Computed values

amorphous Ta2O5 with 4.7 OH per nm², carrying the product of Ru(PhEt)(Et-chd) → RuC8H12* + C8H10* (and then C8H10 leaves to the gas), reaction Ru(Et-chd)* + H2 → RuH(Et-chd·H)*, 10 Pa gas pressure, 1.27 nm² cell | transition-state theory on HSE06-D3(BJ)//r²SCAN+rVV10 (remark: not checked against measurements; a barrierless path may exist; a lower path may exist; includes a rearrangement of the surface; one patch of a glass that a learned potential made; the path runs on past a lower product; the precursor's own reaction is doubtful; the product can fall back, so it assumes a further step that takes 1 s; the slab has a lower form; with estimated vibrations) | log10(net TOF / s⁻¹) at 150 °C, without competing reactions -17.1 | log10(net TOF / s⁻¹) at 250 °C, without competing reactions -16.0 | log10(net TOF / s⁻¹) at 350 °C, without competing reactions -15.3 | log10(net TOF / s⁻¹) at 450 °C, without competing reactions -14.7
amorphous HfO2 with 6.7 OH/nm², reaction ZnEt2 → ZnEt* + Et* (ZnEt2 = diethylzinc), 10 Pa gas pressure, 1.19 nm² cell | transition-state theory on ωB97M-V//r²SCAN+rVV10 (remark: r2SCAN+rVV10 missed its lab check on sticking probabilities; one patch of a glass that a learned potential made; the product can fall back, so it assumes a further step that takes 1 s; with estimated vibrations) | log10(net TOF / s⁻¹) at 150 °C, without competing reactions -5.1 | log10(net TOF / s⁻¹) at 250 °C, without competing reactions -6.9 | log10(net TOF / s⁻¹) at 350 °C, without competing reactions -8.0 | log10(net TOF / s⁻¹) at 450 °C, without competing reactions -8.9